Computed values

* Ti atom adsorbed on Si-terminated C49-TiSi<sub>2</sub>(021), bulk-truncated surface: DFT-r2SCAN (remark: this method missed its lab check on pure metals' adatoms; uses lower magnetic states in which it wasn't relaxed; another, rearranged cut of this plane is lower; this ideal face wouldn't be stable in equilibrium) migration barrier (along [100]) 1.29 eV, activation energy of diffusion, formation plus migration (along [100], stoichiometric crystal at 300 °C) 2.74 eV
* nickel monosilicide (NiSi) (Pnma, no. 62), vacancy-assisted aluminum migration, Si-substitutional, in a pair with V_Si, axes chosen so that c > a > b: optB86b-vdW on r²SCAN geometries (remark: not checked against measurements; an upper bound; activation energies built on it missed their lab check) migration barrier (along [010]) 1.42 eV, upper bound on the migration barrier (in all three dimensions) 1.55 eV, top of the highest hop in which the guest moves (above the lowest guest-vacancy pair) 0.58 eV
* diamond-cubic Ge (Fd-3m), Ru migration by the interstitial mechanism, path: the lowest for long-range travel, charge 0: DD-r²SCAN migration barrier 0.46 eV
* titanium(IV) carbide (TiC) (Fm-3m, no. 225), vacancy-assisted platinum migration, occupying the C lattice site, associated with a missing C atom: DFT-r2SCAN (remark: not checked against measurements; activation energies built on it missed their lab check) migration barrier (in all three dimensions) 2.82 eV, top of the highest hop in which the guest moves (above the lowest guest-vacancy pair) 0.80 eV
* α-quartz germanium(IV) oxide, fluorine–vacancy pair moving on the oxygen sublattice, path: the lowest for long-range travel, charge +1: DFT-HSE06 (remark: not checked against measurements) migration barrier 3.80 eV
* diffusion of the Si self-interstitial along the coincidence interface of tetragonal MoSi2(110) with Si-terminated 3C-SiC(111), 4:9 lattice match, 0.1° rotation, strains of -2% and -2.3% in SiC: DFT-PBEsol (remark: the same calculation in r2SCAN missed its lab check; an idealized interface) migration barrier (along [-111]) 0.83 eV, migration barrier (in the plane, perpendicular to [-111]) 0.83 eV, migration barrier in the easiest direction minus the bulk's 0.42 eV, migration barrier in the easiest direction minus the bulk's, plus the segregation energy -2.69 eV
* moly disilicide (MoSi<sub>2</sub>) (I4/mmm, no. 139), vacancy-assisted tungsten migration, occupying the Mo lattice site, associated with a missing Mo atom: RPBE on r²SCAN geometries (remark: not checked against measurements; a structure wasn't relaxed in its final electronic state; activation energies built on it missed their lab check) migration barrier (within the (001) plane) 6.24 eV, upper bound on the migration barrier (in all three dimensions) 8.49 eV, top of the highest hop in which the guest moves (above the lowest guest-vacancy pair) 6.24 eV
* monoclinic hafnium(IV) oxide (P2<sub>1</sub>/c, no. 14), niobium–vacancy pair moving on the hafnium sublattice, path: the lowest for long-range travel along one line, charge -3: DFT-PBEsol (remark: not checked against measurements) migration barrier 3.15 eV
* the Cu vacancy on fcc Cu(311), ideal cut: DFT-PBEsol (remark: the same calculation in r2SCAN missed its lab check on pure metals' adatoms) migration barrier (along [0-11]) 0.59 eV, activation energy of diffusion, formation plus migration (along [0-11]) 0.90 eV, migration barrier (across [0-11]) 0.94 eV, activation energy of diffusion, formation plus migration (across [0-11]) 1.25 eV
* Ru<sub>2</sub>Al<sub>3</sub> (I4/mmm, no. 139), vacancy on the aluminum sublattice: DFT-r2SCAN (remark: this method missed its lab check on diffusion in compounds; uses lower magnetic states in which it wasn't relaxed) migration barrier (in the basal plane) 0.91 eV, activation energy of diffusion, formation plus migration (in the basal plane, stoichiometric crystal at 300 °C) 3.25 eV
* diffusion of self-interstitial Al in the plane of the Σ3 (112)/[1-10] symmetric tilt GB in RhAl (CsCl prototype): DFT-PBEsol (remark: not checked against measurements; a path might leave an antisite behind) migration barrier (along [11-1]) 1.10 eV, migration barrier in the easiest direction minus the bulk's 0.35 eV, migration barrier in the easiest direction minus the bulk's, plus the segregation energy -2.70 eV
* the Si vacancy on Si-terminated C40 TaSi2(10-12), ideal cut, lowest-energy termination: DFT-PBEsol (remark: the same calculation in r2SCAN missed its lab check on pure metals' adatoms; uses lower magnetic states in which it wasn't relaxed; this ideal face wouldn't be stable in equilibrium) migration barrier (along [010]) 0.41 eV, activation energy of diffusion, formation plus migration (along [010], stoichiometric crystal at 300 °C) 1.26 eV
* Si2N2O (Cmc21), Ga migration by the interstitial mechanism, path: the lowest for long-range travel along one line, charge +1: DFT-HSE06 (remark: not checked against measurements) migration barrier 0.59 eV, migration volume (positive if pressure raises the barrier) 1.3 Å³, slope of the migration barrier with tensile biaxial strain in the (001) plane -29 meV/%, slope of the migration barrier with tensile strain under uniaxial stress along [100] 18 meV/%
* fluorite calcium difluoride, As<sub>i</sub> diffusion, path: the lowest for long-range travel within one plane, charge -1: DD-r²SCAN (remark: not checked against measurements) migration barrier 0.10 eV
* titanium trialuminide (TiAl<sub>3</sub>) (I4/mmm, no. 139), vacancy-assisted gallium migration, occupying the Al lattice site, associated with a missing Al atom: optB86b-vdW on r²SCAN geometries (remark: not checked against measurements; a lower resting form in this method isn't counted; an upper bound; activation energies built on it missed their lab check) migration barrier (within the (001) plane) 0.78 eV, upper bound on the migration barrier (in all three dimensions) 1.10 eV, top of the highest hop in which the guest moves (above the lowest guest-vacancy pair) 0.65 eV
* RuTi (Pm-3m), Mo migration by the vacancy mechanism, on Ti's site, paired with a vacancy of Ti: RPBE on r²SCAN geometries (remark: not checked against measurements; activation energies built on it missed their lab check) migration barrier (in all three dimensions) 2.98 eV, top of the highest hop in which the guest moves (above the lowest guest-vacancy pair) 2.98 eV